{"compound": "orthorhombic CaV2O5", "space_group": "Pmmn", "system": "In(Ca) defect, sublattice concentration 1/4", "method": "DFT (PBEsol)", "remark": "doubtful", "total magnetization of the cell [Bohr magnetons]": 0.006, "highest spin moment of any atom [Bohr magnetons]": 0.680}
{"compound": "rhombohedral La4Ti3O12", "space_group": "R-3", "system": "Ga(Ti) defect (site 2 of 2), sublattice concentration 1/6", "method": "DFT (r2SCAN)", "total magnetization of the cell [Bohr magnetons]": 1, "highest spin moment of any atom [Bohr magnetons]": 0.188}
{"compound": "monoclinic LiSbS", "space_group": "P2_1/m", "system": "Bi(S) defect, sublattice concentration 1/8", "method": "DFT (r2SCAN)", "total magnetization of the cell [Bohr magnetons]": 0.997, "highest spin moment of any atom [Bohr magnetons]": 0.320}
{"compound": "rhombohedral CaCdC2O6", "space_group": "R-3", "system": "Ag(Ca) defect, sublattice concentration 1/4", "method": "DD-RSH-CAM", "total magnetization of the cell [Bohr magnetons]": 1, "highest spin moment of any atom [Bohr magnetons]": 0.757}
{"compound": "cubic calcium pyrotantalate", "space_group": "Fd-3m", "system": "Pt(Ca) defect, sublattice concentration 1/8", "method": "DFT (PBEsol)", "total magnetization of the cell [Bohr magnetons]": 1.998, "highest spin moment of any atom [Bohr magnetons]": 1.223}
{"compound": "α-vanadium pentoxide", "system": "Te(V) defect, sublattice concentration 1/8", "method": "r2SCAN+rVV10", "total magnetization of the cell [Bohr magnetons]": 1, "highest spin moment of any atom [Bohr magnetons]": 0.506}
{"compound": "β-MoSi2", "space_group": "P6222", "system": "V substituting for Si, 1 in 18", "method": "TASK", "remark": "doubtful: the moment doesn't fit the electron count, so bands are partly filled on this k-mesh", "total magnetization of the cell [Bohr magnetons]": 1.149, "highest spin moment of any atom [Bohr magnetons]": 1.737}
{"compound": "monoclinic SrVSi2O7", "space_group": "P2_1/m", "system": "Nb(V) defect, sublattice concentration 1/4", "method": "MS0", "remark": "doubtful: the run may have ended in a false, metastable or unconverged electronic or spin state", "total magnetization of the cell [Bohr magnetons]": 4}
{"compound": "orthorhombic SrCa2WN4", "space_group": "Pmn2_1", "system": "Ag(Sr) defect, sublattice concentration 1/4", "method": "DFT (r2SCAN)", "total magnetization of the cell [Bohr magnetons]": 1, "highest spin moment of any atom [Bohr magnetons]": 0.215}
{"compound": "beta-RbCO2", "system": "F(O) defect (site 1 of 2), sublattice concentration 1/16", "method": "LMBJ", "total magnetization of the cell [Bohr magnetons]": 1, "highest spin moment of any atom [Bohr magnetons]": 0.345}
{"compound": "tetragonal WVO4", "space_group": "P-42_1m", "system": "Nb(W) defect, 25% Nb substitution", "method": "SCAN", "remark": "doubtful: the cells may be in different spin or electronic states, so their differences needn't come from the stated change", "total magnetization of the cell [Bohr magnetons]": 11}
{"compound": "tetragonal Mo2CoNi", "space_group": "I4/mmm", "system": "Mo(Co)[0] defect, 32-atom supercell", "method": "hybrid DFT (HSE06)", "remark": "doubtful", "total magnetization of the cell [Bohr magnetons]": 7.89}
{"compound": "Cr5BSi3", "space_group": "P63/mcm", "system": "Nb substituting for Cr (8-fold site), 1 in 20", "method": "HSE12", "remark": "doubtful", "total magnetization of the cell [Bohr magnetons]": 31.43}
{"compound": "Ta2VO6", "space_group": "P-31m", "system": "neutral V interstitial, 27-atom cell", "method": "WC", "remark": "doubtful: the moment doesn't fit the electron count, so bands are partly filled on this k-mesh", "total magnetization of the cell [Bohr magnetons]": 9.896, "highest spin moment of any atom [Bohr magnetons]": 2.212}
{"compound": "monoclinic KHClI", "space_group": "Pm", "system": "V(Cl)[0] defect, 32-atom supercell", "method": "DFT (r2SCAN)", "total magnetization of the cell [Bohr magnetons]": 1, "highest spin moment of any atom [Bohr magnetons]": 0.621}
{"compound": "FrCdCl3", "space_group": "Pm-3m", "system": "neutral Cd vacancy, 40-atom cell", "method": "DFT (r2SCAN)", "remark": "doubtful: the moment doesn't fit the electron count, so bands are partly filled on this k-mesh", "total magnetization of the cell [Bohr magnetons]": 0.750, "highest spin moment of any atom [Bohr magnetons]": 0.044}